{"formula": "Ni6VTiSc4", "sg": "C2/m", "case": "P = 15 GPa", "xc": "r2SCAN", "remark": "without LO-TO splitting", "maximum zone-center phonon frequency (no LO-TO splitting) [cm^-1]": 325}
{"formula": "Ca4BiTe2Br", "sg": "I4/mmm", "case": "at 1 GPa", "xc": "PBEsol0", "remark": "without LO-TO splitting", "maximum zone-center phonon frequency (no LO-TO splitting) [cm^-1]": 195}
{"formula": "AlGaN2", "sg": "P3m1", "xc": "PBEsol", "remark": "without LO-TO splitting", "maximum zone-center phonon frequency (no LO-TO splitting) [cm^-1]": 700}
{"formula": "In2Cs", "sg": "Imma", "xc": "LDA", "remark": "without LO-TO splitting", "maximum zone-center phonon frequency (no LO-TO splitting) [cm^-1]": 121}